DFT results

Zr3Rh2Ga4 (P-6), at 8 GPa; hybrid DFT (HSE06); volume: 16.3 Å³ per atom